Calculated properties

According to PET-OMAD-S (machine-learned potential), rhombohedral Ag1 Au1 Sn1 [R3m] has a lowest optical phonon at the zone centre (negative if imaginary) of 66.39 cm⁻¹.

At the EAM (force field) level, trigonal Cu3 Ni1 Pt1 [P3m1] shows a lowest optical phonon at the zone centre (negative if imaginary) of 81.78 cm⁻¹.

At the Stillinger-Weber (force field) level, Cd7HgSe6Te2 [Amm2] shows a lowest optical phonon at the zone centre (negative if imaginary) of 53.14 cm⁻¹.

According to DFT (PBEsol), CSi3O8 [C2/m] has a lowest optical phonon at the zone centre (negative if imaginary) of -417.8 cm⁻¹, a mean electronic relative permittivity of 4.258 and a long-wavelength refractive index (mean over directions) of 2.063.

At the DFT (LDA) level, orthorhombic ordered Ba₀.₅Sr₀.₅Zr₀.₅Ti₀.₅O₃ [Pmm2] shows a lowest optical phonon at the zone centre (negative if imaginary) of 58.99 cm⁻¹, a mean electronic relative permittivity of 5.241 and a long-wavelength refractive index (mean over directions) of 2.289.

At the PET-OMAD-S (machine-learned potential) level, rhombohedral Hf2 Mo1 N4 Ti1 [R3m] shows a lowest optical phonon at the zone centre (negative if imaginary) of 101.4 cm⁻¹.

According to DFT (PBEsol), an ultrathin sheet of Bi1 Sb1 Se3 has a lowest optical phonon at the zone centre (negative if imaginary) of 45.36 cm⁻¹.

At the GFN1-xTB (tight binding) level, 4H-carborundum [P6₃mc] (at 2.5 GPa) shows a lowest optical phonon at the zone centre (negative if imaginary) of 168.6 cm⁻¹.

At the DFT (PBE) level, rhombohedral Sb [R-3m] (-1% biaxial strain in the (0001) plane) shows a lowest optical phonon at the zone centre (negative if imaginary) of 108.1 cm⁻¹.

At the PET-OMat-S (machine-learned potential) level, an ultrathin sheet of ordered Hf₀.₅Ti₀.₅Se₂ shows a lowest optical phonon at the zone centre (negative if imaginary) of -88.58 cm⁻¹.

At the PET-MAD-S 1.6 (machine-learned potential) level, rutile tin(IV) oxide (+2.4% (110) biaxial strain) shows a lowest optical phonon at the zone centre (negative if imaginary) of 133.5 cm⁻¹.

At the DFT (LDA) level, trigonal ordered Ge₀.₇₅Si₀.₂₅ [P3m1] (+1.5% (0001) biaxial strain) shows a lowest optical phonon at the zone centre (negative if imaginary) of 53.12 cm⁻¹.